Calculated properties

Task: estimate the DFT-PBEsol result for CsAu [Pm-3m] (-2.4% equibiaxial strain in (110)).
Answer: B_0 18 GPa